DFT results

Crystal & Symmetry & System & Theory & Remark & Result \\
\hline
BaMg$_{4}$Sn$_{2}$Si & P4/mmm & - & PET-MAD-S 1.6 (machine-learned potential) & - & atomic volume 26 Å³/atom \\
CaPd$_{2}$As$_{2}$P$_{2}$ & Immm & - & optB86b-vdW & - & formation energy per atom -0.4 eV atom⁻¹ \\
Hf6NiGe2 & P-62m & - & PBEsol & - & atomic volume 18 Å³/atom \\
Ga$_{3}$AlAs$_{3}$Sb & R3m & - & HSE06 & - & theoretical bandgap energy 0.6 eV \\
Y$_{2}$S$_{2}$Se & Immm & [010], [100] shear strain component = +4.5% & r2SCAN & - & strain energy E$_{s}$ 5.043 meV per atom; shear stress component 1.300 GPa \\
PbLaNaSeTe$_{2}$ & Cmcm & - & HSE06 & - & ρ 6.184 g/cc; mean distance to the closest neighbouring atom 2.947 Å; a-axis lattice constant 4.654 Å; unit cell dimension b 14.52 Å; cell parameter along the c axis 11.18 Å; mean Na-site bond distance (CN = 4) 2.853 Å \\
HgNi & Pm-3m & -2.25% biaxial strain in the (001) plane & PET-MAD-S 1.6 (machine-learned potential) & without LO-TO splitting & highest phonon wavenumber at q = 0 (without LO–TO splitting) 185 cm-1 \\
ScZn3GaS6 & R3m & - & r2SCAN+D3(BJ) & - & theoretical bandgap energy 0.2 eV \\
OsTlOCl$_{4}$ & C2/m & under biaxial strain of +2% in the (100) plane & rVV10 & - & theoretical bandgap energy 0.0 eV \\
zinc blende boron phosphide & F$\bar{4}$3m & [001] axis strained by -2.4%, remaining dimensions unchanged & GFN1-xTB (tight binding) & - & strain energy E$_{s}$ 6.676 meV per atom; uniaxial normal stress (compression negative) -7.555 GPa \\
W3TiC4 & Amm2 & - & r2SCAN & - & ρ 12.84 g/cc; mean distance to the closest neighbouring atom 2.176 Å; a-axis lattice constant 2.925 Å; unit cell dimension b 5.628 Å; cell parameter along the c axis 10.18 Å; mean Ti-site bond distance (CN = 6) 2.228 Å \\
In5B2Sb7 & I-4m2 & - & r2SCAN & - & atomic volume 30 Å³/atom \\